| Compound | Case | Method | Remark | Result |
|---|---|---|---|---|
| amorphous SiBCN with 8% H (modelled as Si28B24N54C8H10) | reaction B-N + HF → B-F + H-N of one molecule with one B-N bond, mean over 3 typical bonds | PBE0-D3(BJ) on r2SCAN+rVV10 geometries | the same calculation in r2SCAN+rVV10 missed its lab check on reaction energies; the glass is a bond-switching model; this glass's gap and easiest reactions may be those of defects; many such bonds gave no path; at some sites the attacked bond doesn't fully break | Δ_rE relative to the infinitely separated molecule and glass, negative if exoergic -0.68 eV |
| perovskite BaTiO3 with 2 Ti replaced by Sn in a supercell of 8 formula units | single stress-free SQS cell, Cm | r2SCAN+rVV10 | not checked against measurements | fraction of O character at the top of the valence band 0.99; Ti weight at the conduction band minimum (CBM) 0.86; O weight at the conduction band minimum (CBM) 0.12 |
| aqueous conversion of [Fe(H2NSO3)(H2O)5]²⁺ (octahedral, sextet, ligand bound by 1 sulfuryl O) to [Fe(H2NSO3)(H2O)5]²⁺ (octahedral, sextet, ligand bound by 1 amide N) | ligand, in any protonation state: sulfamate | r2SCAN-D4/SMD//B3LYP-D4 with no outer waters | not checked against measurements | standard Gibbs free energy change at 25 °C 22.9 kJ/mol |
| clean (110) facet of W | reaction AlMe3 → C3H8Al* + H* (by C-H scission; AlMe3 = trimethylaluminium) at a full inhibitor layer of butanethiol (bound by BuSH → C4H9* + S* + ½ H2; 2.7 per nm²), 1.48 nm² periodic slab, gas held at 10 Pa | transition-state theory on optB88-vdW//r2SCAN+rVV10 | not checked against measurements; its electronic state is in doubt; the inhibitors move aside, over an unknown barrier; with estimated vibrations | log10 of the backward rate constant (s⁻¹) at 250 °C -2.9 |